La2Pt4GaAs3 [P-4m2, No. 115] | r²SCAN | electrons per atom (filled shells, La 5d) 2.1 | band centre from the Fermi level (filled shells, La 5d) -2.90 eV | electrons per atom (filled shells, La 4f) 0.2 | band centre from the Fermi level (filled shells, La 4f) -2.02 eV | electrons per atom (filled shells, Pt 5d) 8.8 | band centre from the Fermi level (filled shells, Pt 5d) -3.76 eV
TiNbCu4 [Immm, No. 71] | r²SCAN (remark: metallic, and in good metals electrons carry most of the heat) | electronic thermal conductivity by Wiedemann Franz at 300 K 35 W/(m K) | bulk over shear modulus 2.19 | longitudinal sound speed 5.68 km/s | transverse sound speed 3.02 km/s | mean sound speed 3.38 km/s | Debye temperature 425 K | minimum lattice thermal conductivity 1.2 W/(m K)
LaIr3Ge2 [P6/mmm, No. 191] | r²SCAN | wavelength (dip in reflectance) 420 nm | reflectance (dip in reflectance) 38 %
Ca2LaZn3 [P4/mmm, No. 123] | r²SCAN | volume 25.2 Å³ per atom